DFT results

With optPBE-vdW, we obtain for a two-dimensional crystal of TiHf2S4Se2 an E_vac − E_VBM of 5.97 eV.